Within PBEsol, Pd substituting for Co in CoAlSi (P21/m) (1 in 12) is found to have a density of electronic states g(E) within roughly 0.4 eV on either side of the Fermi level of 0.461 states/eV per atom.
Within LDA, SnSi₅ (P3m1) is found to have a density of electronic states g(E) within roughly 0.4 eV on either side of the Fermi level of 0.097 states/eV per atom.